Simulation summary

| Compound | Symmetry | Theory | Incompressibility [GPa] |
|---|---|---|---|
| Fe₅GeB₂ | I4/mcm, #140 | r²SCAN | 196 |